First-principles data

crystal, space group, theory, density of states within about 0.4 eV of the Fermi level [states/eV per atom], highest zone-centre vibration of the computed cell [cm⁻¹]
PtMgSrSi₂, #22, DFT-PBEsol, 0.353, 404.3